compound & space group & case & functional & maximum local spin moment [μB] \\
\hline
AgMnInTe$_3$ & No. 8 & spins parallel & B3LYP & 4.335 \\